Computed values

orthorhombic CuS (space group #63), r2SCAN structure, axes a < b < c / r2SCAN + Boltzmann transport with a constant relaxation time (remark: this method missed its lab check on Hall coefficients for a constant mean free path; so anisotropic that a polycrystal's value can lie far from the mean) / ordinary Hall coefficient R0 at 295 K in a weak field parallel to a (negative for electron-like carriers): 3.04 ×10⁻¹⁰ m³/C / low-field Hall coefficient R0 for H ∥ b at T = 295 K: 4.14 ×10⁻¹⁰ m³/C / normal Hall coefficient at 295 K in a weak magnetic field parallel to c (negative for n-type conduction): 6.62 ×10⁻¹⁰ m³/C / orientationally averaged weak-field ordinary Hall coefficient at 295 K: 4.60 ×10⁻¹⁰ m³/C
tetragonal Ta5Ge3 (space group #140), r2SCAN structure / PBEsol + Boltzmann transport with a constant mean free path (remark: the same calculation in r2SCAN missed its lab check; the mean Hall coefficient's sign depends on the scattering that is assumed) / ordinary Hall coefficient R0 at 295 K in a weak field parallel to a (negative for electron-like carriers): 0.586 ×10⁻¹⁰ m³/C / normal Hall coefficient at 295 K in a weak magnetic field parallel to c (negative for n-type conduction): 15.9 ×10⁻¹⁰ m³/C / orientationally averaged weak-field ordinary Hall coefficient at 295 K: 5.69 ×10⁻¹⁰ m³/C
orthorhombic CoAs2 (space group #58), r2SCAN structure, axes c < a < b / HSE06 + Boltzmann transport with a constant mean free path (remark: the same calculation in r2SCAN missed its lab check; a component's sign depends on the scattering that is assumed; so anisotropic that a polycrystal's value can lie far from the mean) / ordinary Hall coefficient R0 at 295 K in a weak field parallel to a (negative for electron-like carriers): 0.215 ×10⁻¹⁰ m³/C / low-field Hall coefficient R0 for H ∥ b at T = 295 K: 0.090 ×10⁻¹⁰ m³/C / normal Hall coefficient at 295 K in a weak magnetic field parallel to c (negative for n-type conduction): -2.40 ×10⁻¹⁰ m³/C / orientationally averaged weak-field ordinary Hall coefficient at 295 K: -0.697 ×10⁻¹⁰ m³/C
Nb4CoP (space group P4/mcc), r2SCAN structure / PBEsol + Boltzmann transport with a constant mean free path (remark: the same calculation in r2SCAN missed its lab check; the mean Hall coefficient's sign depends on the scattering that is assumed) / ordinary Hall coefficient R0 at 295 K in a weak field parallel to a (negative for electron-like carriers): 1.25 ×10⁻¹⁰ m³/C / normal Hall coefficient at 295 K in a weak magnetic field parallel to c (negative for n-type conduction): 2.05 ×10⁻¹⁰ m³/C / orientationally averaged weak-field ordinary Hall coefficient at 295 K: 1.52 ×10⁻¹⁰ m³/C
A15 Nb3Bi, r2SCAN structure / LAK + Boltzmann transport with a constant mean free path (remark: the same calculation in r2SCAN missed its lab check; the mean Hall coefficient's sign depends on the scattering that is assumed) / ordinary Hall effect (OHE) coefficient at 295 K (weak field, negative for electrons): 2.27 ×10⁻¹⁰ m³/C
cubic Os3Sn7 (space group #229), r2SCAN structure / r2SCAN + spin-orbit coupling + Boltzmann transport with a constant mean free path (remark: the same calculation in r2SCAN missed its lab check) / ordinary Hall effect (OHE) coefficient at 295 K (weak field, negative for electrons): 22.4 ×10⁻¹⁰ m³/C
LuRu3B2 (space group P6/mmm), r2SCAN structure / r2SCAN + Boltzmann transport with a constant relaxation time (remark: this method missed its lab check on Hall coefficients for a constant mean free path) / ordinary Hall coefficient R0 at 295 K in a weak field parallel to a (negative for electron-like carriers): 1.77 ×10⁻¹⁰ m³/C / normal Hall coefficient at 295 K in a weak magnetic field parallel to c (negative for n-type conduction): 2.99 ×10⁻¹⁰ m³/C / orientationally averaged weak-field ordinary Hall coefficient at 295 K: 2.18 ×10⁻¹⁰ m³/C
orthorhombic BaSn (space group #63), axes c < a < b / RPBE + Boltzmann transport with electron-phonon scattering (remark: the same calculation in r2SCAN missed its lab check on Hall coefficients for a constant mean free path; so anisotropic that a polycrystal's value can lie far from the mean; the functionals disagree on the Hall coefficient's sign) / ordinary Hall coefficient R0 at 295 K in a weak field parallel to a (negative for electron-like carriers): -19.9 ×10⁻¹⁰ m³/C / low-field Hall coefficient R0 for H ∥ b at T = 295 K: 14.4 ×10⁻¹⁰ m³/C / normal Hall coefficient at 295 K in a weak magnetic field parallel to c (negative for n-type conduction): -36.9 ×10⁻¹⁰ m³/C / orientationally averaged weak-field ordinary Hall coefficient at 295 K: -14.1 ×10⁻¹⁰ m³/C / lattice-scattering-limited Hall mobility at 295 K based on averages over directions: 23 cm² V⁻¹ s⁻¹
orthorhombic SrPb (space group #63), r2SCAN structure, axes c < a < b / r2SCAN + Boltzmann transport with a constant relaxation time (remark: this method missed its lab check on Hall coefficients for a constant mean free path; a component's sign depends on the scattering that is assumed; so anisotropic that a polycrystal's value can lie far from the mean) / ordinary Hall coefficient R0 at 295 K in a weak field parallel to a (negative for electron-like carriers): -18.1 ×10⁻¹⁰ m³/C / low-field Hall coefficient R0 for H ∥ b at T = 295 K: 9.93 ×10⁻¹⁰ m³/C / normal Hall coefficient at 295 K in a weak magnetic field parallel to c (negative for n-type conduction): -3.49 ×10⁻¹⁰ m³/C / orientationally averaged weak-field ordinary Hall coefficient at 295 K: -3.87 ×10⁻¹⁰ m³/C
BaAl2Si2 (space group Cmcm), r2SCAN structure, axes a < c < b / LAK + Boltzmann transport with a constant mean free path (remark: the same calculation in r2SCAN missed its lab check) / ordinary Hall coefficient R0 at 295 K in a weak field parallel to a (negative for electron-like carriers): 0.853 ×10⁻¹⁰ m³/C / low-field Hall coefficient R0 for H ∥ b at T = 295 K: -27.0 ×10⁻¹⁰ m³/C / normal Hall coefficient at 295 K in a weak magnetic field parallel to c (negative for n-type conduction): -11.2 ×10⁻¹⁰ m³/C / orientationally averaged weak-field ordinary Hall coefficient at 295 K: -12.5 ×10⁻¹⁰ m³/C
orthorhombic MoPt (space group #51), r2SCAN structure, axes b < a < c / r2SCAN + Boltzmann transport with a constant mean free path (remark: this method missed its lab check; so anisotropic that a polycrystal's value can lie far from the mean) / ordinary Hall coefficient R0 at 295 K in a weak field parallel to a (negative for electron-like carriers): 1.58 ×10⁻¹⁰ m³/C / low-field Hall coefficient R0 for H ∥ b at T = 295 K: 2.10 ×10⁻¹⁰ m³/C / normal Hall coefficient at 295 K in a weak magnetic field parallel to c (negative for n-type conduction): 0.599 ×10⁻¹⁰ m³/C / orientationally averaged weak-field ordinary Hall coefficient at 295 K: 1.43 ×10⁻¹⁰ m³/C
CsCl-type LiAg (space group #221) / PBEsol + Boltzmann transport with electron-phonon scattering (remark: the same calculation in r2SCAN missed its lab check on Hall coefficients for a constant mean free path) / ordinary Hall effect (OHE) coefficient at 295 K (weak field, negative for electrons): -0.639 ×10⁻¹⁰ m³/C / phonon-limited μH(295 K): 8.9 cm² V⁻¹ s⁻¹
Heusler LiIrGa2, r2SCAN structure / LAK + Boltzmann transport with a constant mean free path (remark: the same calculation in r2SCAN missed its lab check) / ordinary Hall effect (OHE) coefficient at 295 K (weak field, negative for electrons): 0.562 ×10⁻¹⁰ m³/C
YRh2Si (space group P63/mmc), r2SCAN structure / r2SCAN + spin-orbit coupling + Boltzmann transport with a constant relaxation time (remark: the same calculation in r2SCAN missed its lab check on Hall coefficients for a constant mean free path; a component's sign depends on the scattering that is assumed; so anisotropic that a polycrystal's value can lie far from the mean) / ordinary Hall coefficient R0 at 295 K in a weak field parallel to a (negative for electron-like carriers): 6.96 ×10⁻¹⁰ m³/C / normal Hall coefficient at 295 K in a weak magnetic field parallel to c (negative for n-type conduction): 17.8 ×10⁻¹⁰ m³/C / orientationally averaged weak-field ordinary Hall coefficient at 295 K: 10.6 ×10⁻¹⁰ m³/C
tetragonal RhIn3 (space group #136), r2SCAN structure / LAK + Boltzmann transport with a constant relaxation time (remark: the same calculation in r2SCAN missed its lab check on Hall coefficients for a constant mean free path; a component's sign depends on the scattering that is assumed) / ordinary Hall coefficient R0 at 295 K in a weak field parallel to a (negative for electron-like carriers): -3.92 ×10⁻¹⁰ m³/C / normal Hall coefficient at 295 K in a weak magnetic field parallel to c (negative for n-type conduction): -20.2 ×10⁻¹⁰ m³/C / orientationally averaged weak-field ordinary Hall coefficient at 295 K: -9.34 ×10⁻¹⁰ m³/C
hexagonal HfNi3 (space group #194) / r2SCAN + Boltzmann transport with electron-phonon scattering (remark: this method missed its lab check on Hall coefficients for a constant mean free path; so anisotropic that a polycrystal's value can lie far from the mean) / ordinary Hall coefficient R0 at 295 K in a weak field parallel to a (negative for electron-like carriers): 29.4 ×10⁻¹⁰ m³/C / normal Hall coefficient at 295 K in a weak magnetic field parallel to c (negative for n-type conduction): 68.8 ×10⁻¹⁰ m³/C / orientationally averaged weak-field ordinary Hall coefficient at 295 K: 42.5 ×10⁻¹⁰ m³/C / lattice-scattering-limited Hall mobility at 295 K based on averages over directions: 240 cm² V⁻¹ s⁻¹
hexagonal CaHgSn (space group #186), r2SCAN structure / r2SCAN + spin-orbit coupling + Boltzmann transport with a constant mean free path (remark: the same calculation in r2SCAN missed its lab check; a component's sign depends on the scattering that is assumed; so anisotropic that a polycrystal's value can lie far from the mean) / ordinary Hall coefficient R0 at 295 K in a weak field parallel to a (negative for electron-like carriers): -81.0 ×10⁻¹⁰ m³/C / normal Hall coefficient at 295 K in a weak magnetic field parallel to c (negative for n-type conduction): -84.0 ×10⁻¹⁰ m³/C / orientationally averaged weak-field ordinary Hall coefficient at 295 K: -82.0 ×10⁻¹⁰ m³/C
Nb, r2SCAN structure / r2SCAN + spin-orbit coupling + Boltzmann transport with a constant mean free path (remark: the same calculation in r2SCAN missed its lab check) / ordinary Hall effect (OHE) coefficient at 295 K (weak field, negative for electrons): 0.950 ×10⁻¹⁰ m³/C
Sr2Nb5O9 (space group P4/mmm), r2SCAN structure / r2SCAN + spin-orbit coupling + Boltzmann transport with a constant mean free path (remark: the same calculation in r2SCAN missed its lab check; so anisotropic that a polycrystal's value can lie far from the mean) / ordinary Hall coefficient R0 at 295 K in a weak field parallel to a (negative for electron-like carriers): -2.82 ×10⁻¹⁰ m³/C / normal Hall coefficient at 295 K in a weak magnetic field parallel to c (negative for n-type conduction): -4.12 ×10⁻¹⁰ m³/C / orientationally averaged weak-field ordinary Hall coefficient at 295 K: -3.25 ×10⁻¹⁰ m³/C
Mg (space group I4/mmm), r2SCAN structure / LAK + Boltzmann transport with a constant mean free path (remark: the same calculation in r2SCAN missed its lab check; in the main functional it relaxed into a higher symmetry; the lattice has imaginary phonons at 295 K in one or more functionals) / ordinary Hall coefficient R0 at 295 K in a weak field parallel to a (negative for electron-like carriers): -0.268 ×10⁻¹⁰ m³/C / normal Hall coefficient at 295 K in a weak magnetic field parallel to c (negative for n-type conduction): -0.271 ×10⁻¹⁰ m³/C / orientationally averaged weak-field ordinary Hall coefficient at 295 K: -0.269 ×10⁻¹⁰ m³/C
orthorhombic ScIrGe (space group #62), r2SCAN structure, axes b < a < c / LAK + Boltzmann transport with a constant relaxation time (remark: the same calculation in r2SCAN missed its lab check on Hall coefficients for a constant mean free path; the mean Hall coefficient's sign depends on the scattering that is assumed) / ordinary Hall coefficient R0 at 295 K in a weak field parallel to a (negative for electron-like carriers): 23.3 ×10⁻¹⁰ m³/C / low-field Hall coefficient R0 for H ∥ b at T = 295 K: 8.36 ×10⁻¹⁰ m³/C / normal Hall coefficient at 295 K in a weak magnetic field parallel to c (negative for n-type conduction): -8.46 ×10⁻¹⁰ m³/C / orientationally averaged weak-field ordinary Hall coefficient at 295 K: 7.72 ×10⁻¹⁰ m³/C
monoclinic CuNbTe2 (space group #11), r2SCAN structure, axes b < a < c / HSE06 + Boltzmann transport with a constant relaxation time (remark: the same calculation in r2SCAN missed its lab check on Hall coefficients for a constant mean free path; so anisotropic that a polycrystal's value can lie far from the mean) / orientationally averaged weak-field ordinary Hall coefficient at 295 K: 5.71 ×10⁻¹⁰ m³/C
Pd5AgP (space group P4/mmm), r2SCAN structure / PBEsol + Boltzmann transport with a constant relaxation time (remark: the same calculation in r2SCAN missed its lab check on Hall coefficients for a constant mean free path) / ordinary Hall coefficient R0 at 295 K in a weak field parallel to a (negative for electron-like carriers): -1.56 ×10⁻¹⁰ m³/C / normal Hall coefficient at 295 K in a weak magnetic field parallel to c (negative for n-type conduction): -1.94 ×10⁻¹⁰ m³/C / orientationally averaged weak-field ordinary Hall coefficient at 295 K: -1.69 ×10⁻¹⁰ m³/C
hexagonal LuPdAl (space group #189), r2SCAN structure / r2SCAN + spin-orbit coupling + Boltzmann transport with a constant mean free path (remark: the same calculation in r2SCAN missed its lab check; so anisotropic that a polycrystal's value can lie far from the mean) / ordinary Hall coefficient R0 at 295 K in a weak field parallel to a (negative for electron-like carriers): 0.753 ×10⁻¹⁰ m³/C / normal Hall coefficient at 295 K in a weak magnetic field parallel to c (negative for n-type conduction): 0.574 ×10⁻¹⁰ m³/C / orientationally averaged weak-field ordinary Hall coefficient at 295 K: 0.693 ×10⁻¹⁰ m³/C